First-principles data

AgMgO4V in Pnma, vacancy on the magnesium sublattice by r²SCAN with HSE06 band edges (remark: further charges may be stable) -> number of unpaired electrons in the -1 charge state 1, number of unpaired electrons in the -2 charge state 0.00
Al2Cu2S3Se in C2, vacancy on the aluminum sublattice by r²SCAN with HSE06 band edges (remark: further charges may be stable) -> number of unpaired electrons in the 0 charge state 1, number of unpaired electrons in the -1 charge state 2, number of unpaired electrons in the -2 charge state 1, number of unpaired electrons in the -3 charge state 0.00
Bi2CaO4 in C2/m, native oxygen interstitial by r²SCAN with HSE06 band edges -> number of unpaired electrons in the +2 charge state 0.00, number of unpaired electrons in the 0 charge state 0.00, number of unpaired electrons in the -1 charge state 1, number of unpaired electrons in the -2 charge state 0.00
InP, aluminum interstitial by r²SCAN+rVV10 with HSE06 band edges -> number of unpaired electrons in the +3 charge state 0.00, number of unpaired electrons in the +2 charge state 1, number of unpaired electrons in the +1 charge state 0.00